[r²SCAN] Sc3YZn8 (space group P3m1, no. 156), neutral missing scandium atom (next to 1 Sc, 3 Y and 12 Zn), supercell size: 36 atoms, reference: pure elements: defect formation energy = 1.12 eV